First-principles data

crystal; space group; system; method; remark; result
Ta(CH3)3Cl2 + CH3C(O)OH → Ta(CH3C(O)O)(CH3)3Cl + HCl (protonolysis, gas phase); -; -; ωB97M-V//ωB97X-D3(BJ); -; "Eckart tunnelling correction κ for the highest-energy TS at 100 °C 1; Eckart tunnelling correction κ for the highest-energy TS at 200 °C 1; Eckart tunnelling correction κ for the highest-energy TS at 300 °C 1; Eckart tunnelling correction κ for the highest-energy TS at 400 °C 1"
TaI5 adsorbed on Al-terminated Al3Ta(110) precovered with 3.6 CH3CH(CH2)CH3 per nm²; -; 1.4 nm² cell; optB88-vdW//rev-vdW-DF2; "the same calculation in rev-vdW-DF2 missed its lab check on clean surfaces; the layer rearranges into a higher form than its reference, and a lower one may exist"; E_ads (negative if bound) -0.88 eV
NbSi2; P6222; interstitial B, under 1 bar each of B2H6 and H2, if no compound forms; r2SCAN+rVV10 on rescaled r2SCAN geometries; "not checked against measurements; beyond the dilute limit, so only a formal value"; "log10 of the boron solubility (atoms per host atom) at 400 °C -1.1; log10 of the boron solubility (atoms per host atom) at 800 °C 1.1"
the reaction CH3CH2OH* → CH3CHOH* + H* on Rh(111) precovered with 1.3 hfac per nm²; -; 1.57 nm² cell, hfac: hexafluoroacetylacetonate; harmonic transition-state theory on RPBE//rev-vdW-DF2; any barrier to entering the layer is left out; log10(reaction probability per collision from the gas) at 300 °C, site blocking by the layer ignored -9.3
H/Si(100)-(2×1) with one H at each end of every dimer; -; reaction Si-H* + Ti(C5Me5)(OMe)3 → Si-Ti(C5Me5)(OMe)2* + MeOH (ligand exchange on a hydrogen-ended surface), simulation box cross-sectional area: 1.18 nm2; r2SCAN+rVV10; its k-points omit Γ, so the gap may be too wide; "highest occupied level of the slab relative to the vacuum level before the reaction -5.26 eV; vacuum-aligned lowest empty level of the slab before the surface reaction -3.56 eV; highest occupied level of the slab relative to the vacuum level after the reaction and removal of any gaseous product -4.00 eV; lowest unoccupied eigenvalue of the final-state slab (E_vac = 0, any gas-phase product removed) -2.32 eV"
cubic Y2O3; Ia-3; Hf on Y's site next to N on O's site, charge -1, spin 1/2, on the Y site with 6 O at a mean 2.28 Å, about C1 symmetry, nucleus: O with 4 Y at 2.21 to 2.28 Å, 4.15 Å from the atom with the most spin; r2SCAN on HSE06 geometries; in a test radical the isotropic part was over 25% off the all-electron value; "¹⁷O Fermi contact term -17.0 MHz; anisotropic ¹⁷O hyperfine coupling constant b (A∥ = a + 2b) -3.66 MHz"
zinc-blende GeSi; -; point defect Ni_Si, an ordered alloy, charge -2, spin 1, about C3v symmetry, nucleus: Ge with 4 Si at 2.40 to 2.41 Å, 6.05 Å from the atom with the most spin, mean of 6 alike; DD-PBE0 on HSE06 geometries; the isotropic part lacks core polarization; "⁷³Ge Fermi contact hyperfine interaction -5.37 MHz; ⁷³Ge dipolar hyperfine constant T (A∥ = a_iso + 2T) -0.64 MHz"
a C vacancy with added 3 H near the interface of nitrided SiO2 on the polar faces of 4H-SiC; -; 3.8 Å into the 4H-SiC from interface 1, the Si face, (0001), of 4H-SiC against nitrided SiO2; hybrid DFT (HSE06); "one site in one model; this method missed its lab check"; "(+3/+1) charge transition level above the VBM of 4H-SiC 0.11 eV; (+1/0) charge transition level above the VBM of 4H-SiC 2.05 eV; (0/-1) charge transition level above the VBM of 4H-SiC 2.54 eV"
hydroxylated α-Al2O3(1-102) (4.1 terminal OH/nm², 4.1 bridging OH/nm²); -; "C atom (in CH3; bonded to 3 H, and to Al of the surface) of reacted AlMe3 (split into C2H6Al (on Al and O) and CH3 (on Al)), θ = 0.82 nm⁻²"; r2SCAN ΔSCF on r2SCAN+rVV10 geometries; "its lab check passed, but had no case like this; other products may be lower"; C 1s core-level binding energy (CLBE, from the surface's pre-adsorption vacuum level, aligned to one measured peak) 287.51 eV
Ru (hcp) sigma-7 (21-30)[0001] symmetric tilt boundary containing Hf; -; A = 0.61 nm² per solute; RPBE; the same calculation in r2SCAN missed its lab check; lowest segregation energy, referenced to a substitutional site in bulk Ru (negative values favour segregation) -1.86 eV
free-standing ZrO2 slab (parent phase: polar orthorhombic Pca21, orientation: (001), cation layers: 6); -; polar axis ∥ c, 1×2 cell (53 Å²), per cell: 2 OH⁻ added on the (+) face, as many H⁺ on the (−) face, 2 mid-film Zr replaced by Gd, 1 O vacancy; LDA on r2SCAN+rVV10 geometries; "not checked against measurements; the doped film is only metastable; includes a rearrangement of a face; sensitive to the arrangement of H; its sign can depend on which middle layer the dopants took"; doping-induced change in the vacuum level difference (positive polar surface minus negative polar surface) -1.34 eV
the gas-phase dissociation Co(NMe2)2⁺ → Co(NMe2) + NMe2⁺ (rearranged); -; -; ωB97M-V//ωB97X-D3(BJ); "not checked against measurements; a ground state's spin is unsure; spin-contaminated"; E_diss at 0 K 1.77 eV
a Si vacancy near the interface of HfO2/SiO2 on Si(110); -; 0.6 Å into the Si from interface 4, the lower (110) face of Si against SiO2, at a site bonded to 1 O + 3 Si; hybrid DFT (HSE06); "one site in one model; one charge is only metastable; the defect moves or rebonds away from this site; includes a wider rearrangement of the stack; not converged with the cell's size; this method missed its lab check"; "defect level (0/-2) above E_V of silicon 1.50 eV; energy from the 0/-2 defect level up to the conduction band minimum of silicon -0.37 eV; (0/-2) charge transition level above the VBM of amorphous HfO2 4.08 eV; trap depth below the conduction band of amorphous HfO2, 0/-2 transition 1.47 eV; (0/-2) charge transition level above the VBM of amorphous SiO2 5.09 eV; trap depth below the conduction band of amorphous SiO2, 0/-2 transition 2.38 eV"
bare β-Ga2O3(010); -; "surface O atom (bonded to 3 Ga; level with the adsorbate-free surface's top heavy atom) beside reacted HCl (split into Cl (on Ga) and H (on O)), coverage 0.73 per nm²"; r2SCAN+rVV10; "the surface is metastable, as it has a lower form; other products may be lower"; "distance from O to its nearest bonded Ga neighbour 1.80 Å; maximum O–Ga bond length 2.06 Å"
H interstitial in amorphous In-Si-O (In:Si = 5:1); -; site average; hybrid DFT (HSE06); "a learned potential made the glass; not checked against measurements; in r2SCAN it would probably ionise first at some sites"; easiest single-hop barrier for hydrogen migration among the metal cations, charge state -1 0.77 eV
bare cubic TaN(100), distorted; -; "surface Ta atom (bonded to H and 5 N; 0.7 Å below the adsorbate-free surface's top heavy atom; one of 2 alike) beside intact adsorbed SiH2(NHtBu)2, coverage 0.65 per nm²"; PBEsol ΔSCF on r2SCAN+rVV10 geometries; "its lab check passed, but had no case like this; the thin slab distorts; the surface is metastable, as it has a lower form; the slab is probably too thin, so it may be 0.4 eV off; its calibration, in a metal, may not carry over"; Ta 4f7/2 BE (vs. E_F, one-point calibration to experiment) 23.55 eV